1. MnVTe4 (space group P2/m): r2SCAN+rVV10 shortest Mn–Te distance 2.69 Å, shortest V–Te distance 2.71 Å
2. Mn<sub>2</sub>Ru (space group P6<sub>3</sub>/mmc): r²SCAN minimum Mn–Mn interatomic distance 2.29 Å, shortest Mn–Ru distance 2.77 Å